(101) face of α-cristobalite (SiO2) bearing 4.9 OCH3 groups per square nanometer, reaction OMe* + MoOCl4 → Cl* + MoOCl3(OMe), 1.63 nm² cell by r2SCAN+rVV10 → dTS(Mo–O) of the bond formed in the reaction 1.99 Å, dTS(Cl–Si) of the bond formed in the reaction 2.15 Å, O–Si separation at the saddle point for the bond that breaks 2.09 Å, Mo–Cl separation at the saddle point for the bond that breaks 2.73 Å, lower limit of the transition-state imaginary frequency 60 cm^-1, zero-point energy correction to the transition-state energy relative to the separated reactants 0.01 eV
amorphous HfO2 surface with an OH density of 6.7 nm⁻², reaction [C7H5O2]* + Hf(NMe2)4 → NMe2* + [C7H5O2]Hf(NMe2)3* (Hf(NMe2)4 = tetrakis(dimethylamido)hafnium) at a full inhibitor layer of benzoic acid (bound by PhCOOH + OH* → C7H5O2* + H2O; 5.0 per nm²), less one molecule per cell,, 1.19 nm² cell by rev-vdW-DF2//r2SCAN+rVV10 (remark: not checked against measurements; from a constrained structure, not a true saddle; one patch of a glass that a learned potential made) → transition-state energy referenced to the reactants at infinite separation 3.25 eV, energy barrier with respect to the adsorbed state 3.90 eV
clean (110) surface of tungsten, reaction [C4H9S]* + MoO2(acac)2 → acac* + [C4H9S]MoO2(acac) (MoO2(acac)2 = bis(acetylacetonato)dioxomolybdenum) at a full inhibitor layer of butanethiol (bound by BuSH → C4H9S* + ½ H2; 6.1 per nm²), 1.48 nm² cell, gas at 10 Pa by transition-state theory on optB88-vdW//r2SCAN+rVV10 (remark: not checked against measurements; from a constrained structure, not a true saddle; its electronic state is in doubt; the final products' energy is unknown; with estimated vibrations) → log10 of the net turnover frequency in s⁻¹ at 150 °C, neglecting competing reactions -96.3, log10 of the net turnover frequency in s⁻¹ at 250 °C, neglecting competing reactions -79.1, log10 of the net turnover frequency in s⁻¹ at 350 °C, neglecting competing reactions -67.3
TiN(111), with a full layer of O in the places of the next N, and H on one O in three, carrying the product of O-H* + Ru(dmbd)(CO)3 → O-Ru(CO)3(dmbd·H)*, H2 adsorbed, 0.93 nm² cell by optB88-vdW//r2SCAN+rVV10 (remark: not checked against measurements; includes a rearrangement of the surface) → E_ads of the molecule (negative = bound) -0.20 eV
clean (111) surface of copper, reaction Hf(NMe2)4 → C8H23HfN4* + H* (by C-H scission; Hf(NMe2)4 = tetrakis(dimethylamido)hafnium) at a full inhibitor layer of isopropanol (bound by iPrOH → C3H7O* + ½ H2; 3.4 per nm²), 1.48 nm² cell, gas at 10 Pa by transition-state theory on optB88-vdW//r2SCAN+rVV10 (remark: not checked against measurements; with estimated vibrations) → log10(k/s⁻¹) from the adsorbed state at 250 °C -2.5
clean (0001) surface of ruthenium, dimethylbis(methylcyclopentadienyl)hafnium adsorbed on a full inhibitor layer of (dimethylamino)trimethylsilane (bound by SiMe3(NMe2) → SiC5H14N* + ½ H2; 1.9 per nm²), 1.57 nm² cell by optB88-vdW//r2SCAN+rVV10 (remark: not checked against measurements) → E_ads of the molecule (negative = bound) -0.92 eV